DFT results

- SrCu$_{3}$SbO$_{5}$ in C2/c, No. 15: r2SCAN meta-GGA energy of formation -1.44 eV/atom
- K$_{2}$P$_{7}$I$_{11}$ in P1, No. 1: r2SCAN+rVV10 energy of formation -0.32 eV/atom
- La$_{9}$Co$_{2}$Bi$_{9}$ in I4/mmm, No. 139: DFT (PBEsol) energy of formation -0.85 eV/atom
- MgAlGeN$_{3}$ in P2$_{1}$, No. 4: r2SCAN meta-GGA energy of formation -1.02 eV/atom
- ScRuN in P4/mmm, No. 123: r2SCAN meta-GGA energy of formation -1.29 eV/atom
- ScGaTe$_{2}$Se in Pnma, No. 62: r2SCAN+rVV10 energy of formation -1.07 eV/atom
- RuSF$_{2}$ in P2$_{1}$, No. 4: r2SCAN+rVV10 energy of formation -1.46 eV/atom
- Co$_{5}$Al$_{4}$ in I4/mmm, No. 139: r2SCAN meta-GGA energy of formation -0.44 eV/atom
- FeAuF$_{6}$ in R32, No. 155: r2SCAN+rVV10 energy of formation -1.82 eV/atom
- Au$_{3}$IrOF$_{4}$ in P$\bar{1}$, No. 2: r2SCAN meta-GGA energy of formation -0.91 eV/atom
- Cs$_{3}$Cd$_{2}$VSe$_{6}$ in C2/c, No. 15: r2SCAN meta-GGA energy of formation -1.08 eV/atom
- LaGaTe$_{3}$ in Pmn2$_{1}$, No. 31: r2SCAN+rVV10 energy of formation -1.12 eV/atom
- Pt$_{2}$CrTiO$_{6}$ in Pm, No. 6: r2SCAN+U energy of formation -1.83 eV/atom
- Al$_{2}$ZrN$_{3}$ in R3m, No. 160: r2SCAN meta-GGA energy of formation -1.63 eV/atom
- VWN3 in P21212: r2SCAN meta-GGA energy of formation -0.59 eV/atom
- SrMnO(BO3) in Pnma: r2SCAN+U energy of formation -2.75 eV/atom